First-principles data

* TcCrLaSrO$_6$ (space group No. 4): r2SCAN+U shear modulus of elasticity 89 GPa, Young's modulus of elasticity 228 GPa
* Cr$_3$SiTe$_3$ (space group No. 166): r2SCAN meta-GGA shear modulus of elasticity 33 GPa, Young's modulus of elasticity 80 GPa